Simulation summary

With r2SCAN, we obtain for Hf3Nb6Se [Cmcm] an atomic volume of 19.0 A^3/atom. Calculations on GdOsB4 [Pbam] with r2SCAN yield an atomic volume of 10.3 A^3/atom. With r2SCAN, we obtain for tetragonal Cu2S4TiTl2 [P4_2/mcm, #132] an atomic volume of 22.2 A^3/atom. Calculations on tetragonal NbSiZr [I4/mmm, #139] with PBE yield an atomic volume of 18.2 A^3/atom. Calculations on trigonal Al3C4Zr2 [P3m1, #156] with r2SCAN yield an atomic volume of 12.1 A^3/atom. Calculations on NiMnS2 [Cm] with HSE06 yield an atomic volume of 18.5 A^3/atom. Calculations on cubic Ag3NaS4Ti [P-43m, #215] with r²SCANh yield an atomic volume of 24.4 A^3/atom. With r2SCAN, we obtain for orthorhombic rubidium hydroxide (RbOH) [Pbcm, #57] an atomic volume of 16.6 A^3/atom. With r²SCAN+rVV10, we obtain for rhombohedral As2GeTe [R3m, #160] an atomic volume of 25.0 A^3/atom. With r²SCAN+rVV10, we obtain for rhombohedral manganese bismuth selenide (Bi2MnSe4) [R-3m, #166] an atomic volume of 26.4 A^3/atom. Calculations on orthorhombic Br5Tl3Zn [Pnma, #62] (without spin polarization) with r²SCAN+rVV10 yield an atomic volume of 32.1 A^3/atom. With r2SCAN, we obtain for monoclinic B2BiLuO6 [P2_1/m, #11] an atomic volume of 11.0 A^3/atom.